Simulation summary

Q: What does PBE give for the (11-20) surface of AuSbTe2 (R3m) (8.3 Å film)?
A: The average nearest-neighbor distance ⟨d_NN⟩ is 2.741 Å, the film thickness measured between the outermost atomic centers is 8.543 Å and the shortest nearest-neighbor distance is 2.616 Å.

Q: What does HSE06@PBE give for the (100) surface of Na2PdAs2 (Cmcm) (12.0 Å film)?
A: The electron affinity (EA) is 2.85 eV.

Task: estimate the PBEsol result for tin-site bismuth (Bi_{Sn}) (site 1 of 2) in trigonal Ge1 K2 Sb2 Sn1 (P3m1, no. 156) (1 out of 8).
Answer: substitutional energy 0.57 eV

Q: What does MACE-MPA-0 (machine-learned potential) give for yttrium-site cadmium (Cd_{Y}) in monoclinic Al1 In2 N4 Y1 (Pm, no. 6) (1 out of 4)?
A: The substitutional energy is 3.86 eV.

Q: What does PBE give for orthorhombic Co2 Ge1 Ni2 Si3 V4 (Fmm2, no. 42)?
A: The E_form is -0.40 eV per atom.

Q: What does LDA give for a sheet of Nb4TeS3Se4?
A: The electron work function is 5.14 eV.

Task: estimate the PET-MAD-S 1.6+D3(BJ) (machine-learned potential) result for gallium-site germanium (Ge_{Ga}) (site 2 of 5) in monoclinic Al2 As7 Ga5 (Cm, no. 8) (1 out of 15).
Answer: substitutional energy 1.04 eV

Q: What does PBE give for the (100) surface of LaRu2As2 (I4/mmm) (8.4 Å film)?
A: The electron work function is 4.01 eV.